DFT results

Task: estimate the ωB97M-V//r²SCAN+rVV10 result for the reaction Be (adatom) + Al (top layer) → Be (top layer) + Al (adatom) (incorporation of an adatom) on clean AlN(11-20) surface (A = 1.07 nm² per surface cell) (remark: not checked against measurements).
Answer: incorporation energy (negative if favourable) -0.56 eV

Task: estimate the rev-vdW-DF2//r²SCAN+rVV10 result for the reaction In (adatom) + Si (top layer) → In (top layer) + Si (adatom) (incorporation of an adatom) on clean strained Si(001)-(2×1), ε_∥ = −3.0% (A = 2.22 nm² per surface cell) (remark: not checked against measurements; includes a rearrangement of the surface).
Answer: incorporation energy (negative if favourable) 0.96 eV

Task: estimate the rev-vdW-DF2//r²SCAN+rVV10 result for the reaction P (adatom) + Ge (top layer) → P (top layer) + Ge (adatom) (incorporation of an adatom) on 2×1-reconstructed clean Ge(001) (A = 2.56 nm² per surface cell) (remark: not checked against measurements).
Answer: incorporation energy (negative if favourable) -0.33 eV

Q: What does HSE06-D3(BJ)//r²SCAN+rVV10 give for the reaction In (adatom) + Al (top layer) → In (top layer) + Al (adatom) (incorporation of an adatom) on clean AlAs(110) surface (A = 1.36 nm² per surface cell) (remark: not checked against measurements)?
A: The incorporation energy (negative if favourable) is 0.95 eV.

Q: What does rev-vdW-DF2//r²SCAN+rVV10 give for the reaction Be (adatom) + In (top layer) → Be (top layer) + In (adatom) (incorporation of an adatom) on clean InN(10-10) surface (A = 1.61 nm² per surface cell) (remark: not checked against measurements; a carrier lies partly on the slab's underside)?
A: The incorporation energy (negative if favourable) is -1.58 eV.

Task: estimate the HSE06-D3(BJ)//r²SCAN+rVV10 result for the reaction Ga (adatom) + As (top layer) → Ga (top layer) + As (adatom) (incorporation of an adatom) on clean Si(001)-2×1 whose outermost atomic layer is As (A = 2.36 nm² per surface cell) (remark: not checked against measurements).
Answer: incorporation energy (negative if favourable) -0.14 eV

Q: What does HSE06-D3(BJ)//r²SCAN+rVV10 give for the reaction Ga (adatom) + In (top layer) → Ga (top layer) + In (adatom) (incorporation of an adatom) on clean InN(10-10) surface (A = 1.61 nm² per surface cell) (remark: not checked against measurements; its electronic state is in doubt)?
A: The incorporation energy (negative if favourable) is -1.18 eV.

Q: What does rev-vdW-DF2//r²SCAN+rVV10 give for the reaction C (adatom) + Ge (top layer) → C (top layer) + Ge (adatom) (incorporation of an adatom) on clean Ge(001)-2×1 (2.56 nm² cell) (remark: not checked against measurements; includes a rearrangement of the surface)?
A: The incorporation energy (negative if favourable) is -0.87 eV.

Task: estimate the rev-vdW-DF2//r²SCAN+rVV10 result for the reaction In (adatom) + Sb (top layer) → In (top layer) + Sb (adatom) (incorporation of an adatom) on clean Si(001)-2×1, with its top layer of Sb (in-plane supercell area of 2.36 nm²) (remark: not checked against measurements; includes a rearrangement of the surface).
Answer: incorporation energy (negative if favourable) 0.88 eV

Q: What does RPBE//r²SCAN+rVV10 give for the reaction P (adatom) + As (top layer) → P (top layer) + As (adatom) (incorporation of an adatom) on clean GaAs(110) surface (A = 1.35 nm² per surface cell) (remark: not checked against measurements)?
A: The incorporation energy (negative if favourable) is -0.16 eV.

Q: What does HSE06-D3(BJ)//r²SCAN+rVV10 give for the reaction Si (adatom) + Al (top layer) → Si (top layer) + Al (adatom) (incorporation of an adatom) on clean AlAs(110) (1.36 nm² cell) (remark: not checked against measurements)?
A: The incorporation energy (negative if favourable) is 0.00 eV.

Task: estimate the RPBE//r²SCAN+rVV10 result for the reaction Ga (adatom) + Si (top layer) → Ga (top layer) + Si (adatom) (incorporation of an adatom) on clean strained Si(001)-(2×1), ε_∥ = −3.0% (A = 2.22 nm² per surface cell) (remark: not checked against measurements).
Answer: incorporation energy (negative if favourable) 0.43 eV